Simulation summary

Se8S in C2, no. 5, wavelength: 580, thickness: 500, diameter: 5, bias: 0, gap: HSE06, bands: semilocal by a photodiode's simulation (drift-diffusion, with HSE06's gap and AMSET on r2SCAN's bands) => quantum efficiency at a wavelength of 580 nm 99 %, saturation photocurrent density 2938.1 A/cm²